| formula | space group | system | theory | E_coh [eV atom⁻¹] | lab value |
|---|---|---|---|---|---|
| CABB double perovskite | - | - | r²SCAN+rVV10 | 2.92 | - |
| cobalt(II) niobate | Pbcn | - | r²SCAN+rVV10 | 6.55 | - |
| half-Heusler HfCoSb | - | - | r2SCAN meta-GGA | 5.24 | - |
| Nb | Im-3m | - | r2SCAN meta-GGA | 6.41 | cohesive energy = 733 kJ/mol (sublimation enthalpy at 298 K) |
| barium lanthanum indium sulfide (BaLa2In2S7) | Pbam | - | r2SCAN meta-GGA | 4.78 | - |
| Ca2Mg5Si8O22(OH)2 | C2/m | - | r2SCAN meta-GGA | 5.99 | - |
| cobalt triphosphide skutterudite | - | - | r2SCAN meta-GGA | 4.23 | - |
| yttrium tritelluride | Cmcm | - | r²SCAN+rVV10 | 4.05 | - |
| pyrite-type RuS2 | Pa-3 | - | r2SCAN meta-GGA | 4.75 | cohesive energy = 4.88 eV per atom |
| NaAsS2 | P21/c | - | r²SCAN+rVV10 | 3.30 | - |
| B11 TiAu | - | - | r2SCAN meta-GGA | 4.50 | - |
| CaAl4O7 | C2/c | on the r2SCAN structure | RPA | 6.03 | - |
| rock-salt calcia | Fm-3m | - | r2SCAN meta-GGA | 5.68 | cohesive energy = 5.46 eV per atom (atomization enthalpy at 298 K, from measured heats, thermochemical cycle) |
| intermetallic YRh2 | Fd-3m | r2SCAN-optimized structure | RPA | 5.91 | - |
| lanthanum ruthenium antimonide (LaRu4Sb12) | Im-3 | - | r2SCAN meta-GGA | 3.91 | - |
| franklinite (ZFO) | - | - | r²SCAN+rVV10 | 4.96 | - |
| orthorhombic silver niobium oxide | Pbcm | - | r²SCAN+rVV10 | 5.82 | - |
| antifluorite K2Se | Fm-3m | - | r2SCAN meta-GGA | 2.71 | cohesive energy = 175 kcal/mol (298 K) |
| wolframite-type manganese(II) tungstate | - | - | r²SCAN+rVV10 | 6.22 | - |
| B2 TiCo | Pm-3m | - | r²SCAN+rVV10 | 5.36 | - |
| uranium diarsenide | P4/nmm | - | r2SCAN meta-GGA | 4.66 | - |
| intermetallic LuAu2 | I4/mmm | r2SCAN-optimized structure | RPA | 4.37 | - |
| scheelite-type barium molybdate(VI) | - | - | r2SCAN meta-GGA | 5.91 | - |
| disodium tungstate | Fd-3m | r2SCAN-optimized structure | RPA | 5.18 | - |